First-principles data

Formula	Space group	System	Method	Remark	Result
fluorinated monoclinic HfO2(-111), with 18.3 F per nm²	-	surface F atom (bonded to Hf; 0.5 Å below the adsorbate-free surface's top heavy atom) beside intact adsorbed W(CO)6, coverage 0.76 per nm²	r²SCAN+rVV10	the surface is metastable, as it has a lower form; a bond of the surface opens	length of the F–Hf bond 1.91 angstrom
W	Pm-3n	dissolved Y	optB86b-vdW on r²SCAN geometries	the same calculation in r2SCAN missed its lab check on differences between solutes	equilibrium E_a for diffusion via vacancies, from the ground-state site 5.70 eV
PtSSe-on-GaS heterobilayer in the AbbA BcA stacking, PtSSe planes Se-Pt-S bottom to top	-	stacking written from the bottom layer up, anion sites capitalized, lattice mismatch fully accommodated by strain	rev-vdW-DF2 with spin-orbit coupling	not checked against measurements	valence band edge relative to the vacuum level above the top surface (at 0.27 of the distance from Γ to M) -6.426 eV; layer-projected weight of the valence band maximum (VBM) on layer 1 from the bottom 4 %; layer-projected weight of the valence band maximum (VBM) on layer 2 from the bottom 96 %; conduction band edge at a fraction 0.46 of the Γ→M path, referenced to the vacuum level above the slab -5.039 eV; CBM weight on layer 1 from the bottom 5 %; CBM weight on layer 2 from the bottom 95 %
non-crystalline In-Ga oxide of metal composition In:Ga = 2:1	-	In atom (bonded to 6 O; 3.38 Å from the defect) (the lower in coupling of 2 such) at an O vacancy (charge 0; the missing O was bonded to 2 In and 1 Ga; nearest metals In at 1.7 Å, Ga at 1.9 Å, In at 2.4 Å, In at 3.4 Å and In at 3.4 Å)	r2SCAN	such values missed their lab check, which had only other elements; a learned potential made the glass; it may ionize in a larger cell	C_Q(¹¹⁵In) -56 MHz; η_Q 0.83